Simulation summary

trigonal C4H6EuN3O7 (P3221, no. 154) / r2SCAN+rVV10 / mean electron effective mass 37.00 m_e